Computed values

[vdW-DF] Al₃Ga₄P₇ [I4̄m2, No. 119], Si incorporated on the P sublattice (site 3 of 4), 14.3% Si substitution (remark: doubtful): total magnetization of the cell = 0.143 Bohr magnetons, maximum site-projected spin moment = 0.092 Bohr magnetons
[r2SCAN] ordered LaCd₀.₅Zn₀.₅AsO [P4̄m2, No. 115], neutral As antisite on the Zn site, 32-site supercell (remark: doubtful: the moment doesn't fit the electron count, so bands are partly filled on this k-mesh): total magnetization of the cell = 0.778 Bohr magnetons, maximum site-projected spin moment = 0.247 Bohr magnetons
[TASK] Ba₄O₉Ta₂ [P6₃/m, No. 176], Sn incorporated on the Ta sublattice, 1 of 4 replaced: total magnetization of the cell = 1.007 Bohr magnetons, maximum site-projected spin moment = 0.181 Bohr magnetons
[DD-RSH-CAM] Sb₃ScSe₃Te₃ [Cm, No. 8], Pb incorporated on the Sb sublattice (site 2 of 3), 1 of 9 replaced (remark: doubtful): total magnetization of the cell = 0.500 Bohr magnetons, maximum site-projected spin moment = 0.079 Bohr magnetons
[PBEsol] C₃₅Si₃₃Zn₂ [R3, No. 146], distant dopant pair (remark: doubtful: the moment doesn't fit the electron count, so bands are partly filled on this k-mesh): total magnetization of the cell = 0.657 Bohr magnetons, maximum site-projected spin moment = 0.095 Bohr magnetons
[r2SCAN] SrAl₄O₇ (strontium dialuminate) [C2/c, No. 15], Mn incorporated on the Al sublattice (site 1 of 2), 1 of 8 replaced: total magnetization of the cell = 4 Bohr magnetons, maximum site-projected spin moment = 3.323 Bohr magnetons
[r2SCAN] CaCr₂Se₄ [P2/m, No. 10], Mn incorporated on the Cr sublattice (site 2 of 2), 1 of 8 replaced: total magnetization of the cell = 25.02 Bohr magnetons, maximum site-projected spin moment = 4.024 Bohr magnetons
[optB88-vdW] AlAu₂Mn [P6₃/mmc, No. 194], neutral O at an interstitial site, 32-site supercell (remark: doubtful): total magnetization of the cell = 33.08 Bohr magnetons
[r2SCAN] Sc2InAl5N8 [Pm], neutral N vacancy (site 4 of 8), 32-atom cell (remark: doubtful): total magnetization of the cell = 0.500 Bohr magnetons, maximum site-projected spin moment = 0.070 Bohr magnetons
[M05-2X] ordered SnSi₁.₅Ge₁.₅C [C2, No. 5], Fe incorporated on the Sn sublattice, 1 of 6 replaced: total magnetization of the cell = 2 Bohr magnetons, maximum site-projected spin moment = 3.263 Bohr magnetons
[HSE06] Ag₃MnO₈P₂ [P1̄, No. 2], neutral O self-interstitial, 42-site supercell (remark: doubtful: the run may have ended in a false, metastable or unconverged electronic or spin state): total magnetization of the cell = 14 Bohr magnetons
[PBEsol] Bi₂GeMnS₆ [R3, No. 146], Cd incorporated on the Bi sublattice (site 1 of 2), 1 of 6 replaced (remark: not the ground state; doubtful: the moment doesn't fit the electron count, so bands are partly filled on this k-mesh): total magnetization of the cell = 8.875 Bohr magnetons, maximum site-projected spin moment = 2.721 Bohr magnetons